Simulation summary

crystal & case & method & remark & result \\
\hline
α-cristobalite SiO$_2$(101) surface with 4.9 single silanol groups per nm² & band of the Hf-O stretch of O bonded to C and Hf (mixed with the skeletal bend at O bonded to C and Hf; one mode per cell) at the reacting site after the step O-HfCl3* + glycol → O-HfCl2(OCH2CH2OH)* + HCl (earlier: HfCl4 binds at O-H and loses Cl as HCl), 1.6 nm² cell & rev-vdW-DF2 & not checked against measurements; the product may have lower forms & infrared intensity (per cell, field normal to the surface) 2.7 km/mol \\
H-passivated Ge(100)-2×1 surface made up of H–Ge–Ge–H dimers & band of the N-C stretch of CH2 bonded to C and N (mixed with the N-C stretch of CH3 bonded to N; the lower in wavenumber of 2 such; one mode per cell) at the reacting site after the step Ge-H* + Hf(NEtMe)4 → Ge-Hf(NEtMe)3* + HNEtMe, 1.3 nm² cell & PBEsol & not checked against measurements; the product may have lower forms & infrared intensity (per cell, field normal to the surface) 5.3 km/mol \\
uncovered (0001) face of ruthenium & band of the antisymmetric Mo-F stretch of F bonded to Mo and Ru (mixed with the Ru-F stretch of F bonded to Mo and Ru; skeletal bend at Mo bonded to five F and three Ru; the lower in wavenumber of 2 such; one mode per cell) at the reacting site after the step MoF6 → MoF5* + F*, 1.0 nm² cell & PBEsol & not checked against measurements; the product may have lower forms & infrared intensity (per cell, field normal to the surface) 4.8 km/mol \\
bare Mo(110) & band of the scissor of CH2 bonded to C and three Mo (one mode per cell) at the reacting site after the step Et* → CH2=CH2* + H* (earlier: Et is adsorbed alone), 1.1 nm² cell & r²SCAN+rVV10 & not checked against measurements; the product may have lower forms & infrared intensity (per cell, field normal to the surface) 1.2 km/mol \\
(0001) surface of β-Si$_3$N$_4$ bearing 6.0 NH$_2$ and 6.0 NH per square nanometer & band of the Si-N stretch of NH2 bonded to Hf and Si (one mode per cell) at the reacting site before the step N-Hf(NH2)(NEtMe)2* + NH3 → N-Hf(NH2)2(NEtMe)* + HNEtMe (earlier: Hf(NEtMe)4 binds at N-H and loses NEtMe as HNEtMe, then NH3 replaces the grafted group's NEtMe with NH2, releasing HNEtMe), 1.5 nm² cell & PBEsol & not checked against measurements; rough, from few k-points & infrared intensity (per cell, summed over both in-plane directions) 4.5 km/mol \\
Si(001)-2×1 with all other surface sites capped by H & band of the antisymmetric deformation of CH3 bonded to Si (2 modes per cell) at the reacting site after the step SiH3CH3(g) → SiH3* + CH3* (at the two atoms of one dimer (bare Si and bare Si)), 2.4 nm² cell & PBEsol & not checked against measurements; the product may have lower forms; rough, from few k-points & infrared intensity (per cell, summed over both in-plane directions) 8.9 km/mol \\
uncovered (110) face of tungsten & band of the Mo-Cl stretch of Cl bonded to Mo (one mode per cell) at the reacting site before the step MoO2Cl* → MoO2* + Cl* (earlier: MoO2Cl2 dissociates at its bond to Cl), 1.1 nm² cell & PBEsol & not checked against measurements; other bonds also changed, which the equation doesn't show & infrared intensity (per cell, field normal to the surface) 34 km/mol \\
amorphous InGaZnO$_4$ with 6.9 OH/nm² & band of the skeletal bend at Al bonded to two Cl and two O (mixed with the Al-Cl stretch of Cl bonded to Al and In; Zn-O stretch of O bonded to Al and two Zn; one mode per cell) at the reacting site before the step O-AlCl2* + H2O → O-AlCl(OH)* + HCl (earlier: AlCl3 monomer binds at O-H and loses Cl as HCl), 1.2 nm² cell & PBEsol & not checked against measurements; one small patch, and a learned potential made the glass; less sure, as it couples to atoms that were held & infrared intensity (per cell, field normal to the surface) 29 km/mol \\
uncovered (111) face of iridium & band of the bend of IrH bonded to 9 Ir (2 modes per cell) at the reacting site before the step Cl* + H* → HCl (earlier: HCl dissociates at a bond to H), 1.0 nm² cell & rev-vdW-DF2 & not checked against measurements & infrared intensity (per cell, field normal to the surface) 0.1 km/mol \\
hydroxylated anatase TiO$_2$(001), with 4.7 terminal OH per nm² & band of the O-H stretch of OH bonded to Ti (one mode per cell), 1.3 nm² cell & rev-vdW-DF2 & not checked against measurements; the real surface's full reconstruction is left out & infrared intensity (per cell, field normal to the surface) 70 km/mol \\
bare TiN(100) & band of the antisymmetric Hf-Cl stretch of Cl bonded to Hf and Ti (one mode per cell) at the reacting site after the step HfCl4 → HfCl3* + Cl*, 1.2 nm² cell & PBEsol & not checked against measurements; the product may have lower forms & infrared intensity (per cell, field normal to the surface) 0.3 km/mol \\
AlN(10$\bar{1}$0) fully covered with Al–OH and N–H groups (one adsorbate per top-layer Al or N) & band of the Al-O stretch of O bonded to Al and Hf (mixed with the Hf-O stretch of O bonded to Al and Hf; one mode per cell) at the reacting site after the step O-H* + HfCl4 → O-HfCl3* + HCl, 0.9 nm² cell & rev-vdW-DF2 & not checked against measurements; the product may have lower forms & infrared intensity (per cell, field normal to the surface) 180 km/mol \\